Simulation summary

1. H interstitial in amorphous In-Sn-Zn-O (In:Sn:Zn = 4:1:1), mean over samples: HSE (remark: a learned potential made the glass; not checked against measurements; the RPA puts such levels lower in energy) transition level below conduction band (+1/-1, between each charge's most stable site, counting only the hydride at -1) -1.36 eV
2. TiN(111) terminated with a complete NH layer continuing the N sublattice, band of the N-H stretch of NH bonded to three Ti (12 modes per cell), 0.9 nm² cell: rev-vdW-DF2 (remark: not checked against measurements; an idealized termination) infrared intensity (per cell, field normal to the surface) 0.2 km/mol
3. reaction Ti(N(CH3)2)2Cl2* → Ti(N(CH3)2)Cl2* + N(CH3)2* on Si-terminated C54-TiSi2(111) precovered with 8.8 Si per nm², 1.36 nm² cell: harmonic transition-state theory on RPBE//rev-vdW-DF2 (remark: DFT didn't follow the whole path; may be too fast, as any rise to the separated fragments isn't counted) log10 of the reaction probability per collision from the gas (300 °C) -18.4
4. AlN, B–vacancy defect pair (B_Al–V_N), net spin 1 μB at charge +2 and 0 μB at charge +1: HISS mass-weighted displacement ΔQ between the charge states (+2/+1) 2.47 amu^½ Å, largest displacement of an atom between the charge states (+2/+1) 0.36 Å
5. the reaction Rh(CH2CHCHCH2)* → Rh* + CH2CHCHCH2* on Rh(100): RPBE//rev-vdW-DF2 (remark: this method puts whole depositions too far uphill) reaction energy (each species adsorbed separately) -0.02 eV
6. surface-hydroxylated α-Al2O3(0001) with bridge-bonded OH at an areal density of 15.3 nm⁻², band of the O-H stretch of OH bonded to two Al (the higher in wavenumber of 2 such; 2 modes per cell) at the reacting site before the step O-H* + HfBr4 → O-HfBr3* + HBr, 1.4 nm² cell: GGA-PBEsol mean length of the stretching bonds 0.968 Å
7. H3PO4-promoted Si–N hydrolysis of the silicon nitride model cluster Si(OH)3-NHSi(NH2)3 in water, 3 further explicit waters, etchant at 1 mol/L, an alternative to the lowest path found, associative path: ωB97M-V/SMD//B3LYP-D4 (remark: this method missed its lab check; ωB97M-V's Si-N barriers are far below those from measured etch rates) Gibbs energy barrier at 25 °C (largest rise from the reactants or any minimum reached first) 70.2 kJ/mol
8. Ir (Fm-3m), (111) cleavage with Ru replacing Ir atoms at the fracture plane, 3.91 Ru per nm² or 1 per 4 primitive cells of the plane, neutral cell, cut between atomic planes 2.22 Å apart: r2SCAN+rVV10 on r2SCAN geometries (remark: the same calculation in r2SCAN missed its lab check; may be of another magnetic state) change in the relaxed work of separation per Ru atom (its segregation energy from the crystal to the new surface, negative if it embrittles) 0.23 eV, relative change in the relaxed work of separation (from the pure crystal's) 2.5 %
9. gas-phase ligand exchange between InH2(CH3) and SiH4 to form InH3 and SiH3CH3: PBE0-D3(BJ)//ωB97X-D3(BJ) (remark: not checked against measurements) activation enthalpy at 298 K (from separated reactants, singlet path) 113.4 kJ/mol
10. gaseous CFClBr2, name: dibromochlorofluoromethane: binary-encounter-Bethe (BEB) theory on G0W0 levels//ωB97X-D3(BJ) (remark: not checked against measurements) total electron-impact ionization cross section at 12 eV 0.308 Å², total electron-impact ionization cross section at 15 eV 2.16 Å², total electron-impact ionization cross section at 20 eV 5.32 Å², total electron-impact ionization cross section at 30 eV 9.69 Å², total electron-impact ionization cross section at 50 eV 13.2 Å², total electron-impact ionization cross section at 70 eV 13.9 Å²
11. NiSi (Pnma), Nb on Si's site: PBEsol on r2SCAN geometries (remark: not checked against measurements) solution energy (against bulk Nb and bulk Si) 2.02 eV
12. zinc-blende GaP (F-43m), Os on Ga's site, charge 0, spin 1/2, about C3v symmetry: HSE net spin on all the Ga atoms 0.19 electrons, net spin on all the Os atoms 0.48 electrons, net spin on all the P atoms 0.33 electrons
13. CdTe, Pt interstitial defect (Pt_i): DD-RSH-CAM distance from the Pt atom to its nearest neighbour, Te (charge +1) 2.66 Å, distance from the Pt atom to its nearest neighbour, Te (charge 0) 2.72 Å
14. amorphous indium-zinc oxide (1:2 In:Zn), O atom (bonded to 2 In and 2 Zn; 3.00 Å from the defect) at interstitial H (charge -1; as H on metal; nearest metals Zn at 1.8 Å, In at 2.0 Å, Zn at 2.8 Å, Zn at 3.0 Å and In at 3.0 Å): r²SCAN (remark: such values missed their lab check; a learned potential made the glass; usually not the lowest form at this charge) quadrupole coupling C_Q of ¹⁷O 2.65 MHz, field-gradient asymmetry η 0.87
15. elementary step *CoI → *Co + *I on Co(0001): harmonic transition-state theory on rev-vdW-DF2 (remark: this method missed its lab check on barriers) log10 of the forward rate constant in s⁻¹ (200 °C) 11.5, log10 of the forward rate constant in s⁻¹ (300 °C) 11.6, log10 of the forward rate constant in s⁻¹ (400 °C) 11.7, log10 of the backward rate constant in s⁻¹ (300 °C, per site at unit coverages) 10.7
16. amorphous In-Ga-Zn oxide (In:Ga:Zn = 1:3:6), Zn atom (bonded to 4 O; 2.60 Å from the defect) at an O vacancy with one H 2.9 Å away (charge -1; as H on metal; the missing O was bonded to 1 Ga and 3 Zn; the metals nearest to the vacant site are Zn at 1.7 Å, Ga at 1.7 Å, Zn at 1.7 Å, Zn at 2.6 Å and Zn at 2.9 Å): LAK on r2SCAN geometries (remark: such values missed their lab check; a learned potential made the glass; metals trap two of the electrons, and in HSE06 such forms are almost never as stable as charge +1) quadrupole coupling C_Q of ⁶⁷Zn 27.4 MHz